GeHfMo(210) surface [#62] by r2SCAN → surface formation energy 2.0 J/m²
GeMnSc(101) surface [#62] by r2SCAN → surface formation energy 1.5 J/m²
rock salt zirconium nitride by r2SCAN → product of bulk resistivity and electron mean free path 6.7 10⁻¹⁶ Ω m², resistivity–mean free path product along the most favorable axis 6.7 10⁻¹⁶ Ω m², ρλ figure of merit along the least favorable axis 6.7 10⁻¹⁶ Ω m², degree of current spin polarization (negative when minority-spin dominated) 0.00 %
CrRbSe2 [#160] by r2SCAN+rVV10 → rigidity modulus 31 GPa, Young's modulus 77 GPa